Calculated properties

Within PET-OMat-S (machine-learned potential), Co2Pt5Ir3Si5 (R3m) is found to have an E_form of -0.09 eV/atom.

SnGe12Si3 (Pm) was studied in r2SCAN, where its E_form equals 0.03 eV/atom.

Within BLYP, Ru2Ta2C3 (C2/m) is found to have a near-Fermi-level density of states (DOS, window half-width ≈ 0.2 eV) of 0.364 states/eV per atom.

MoReIrGe (F-43m) was studied in PBEsol, where its lowest q = 0 optical phonon frequency ν_opt (minus sign if imaginary) equals 123.4 cm⁻¹.

Within BLYP, CdI2-type PtSe2 (remark: doubtful: it includes the strain energy of another functional's geometry) is found to have an E_form of -0.23 eV/atom.

Within HSE06, TaCuB (Cmcm) (at p = 8 GPa) is found to have a near-Fermi-level density of states (DOS, window half-width ≈ 0.2 eV) of 0.286 states/eV per atom.

Within PBEsol, Mn2Fe3Co5 (P4/mmm) (remark: without LO-TO splitting) is found to have an ω_max(Γ) of 291 cm⁻¹.

hexagonal Y2O3 (P-3m1) (uniaxial strain ∥ [11-20]: -3%) was studied in rMGGAC, where its theoretical smallest direct gap equals 5.349 eV. Measurements on unstrained Y2O3 (Ia-3) find a band gap of 5.6 eV (approximate).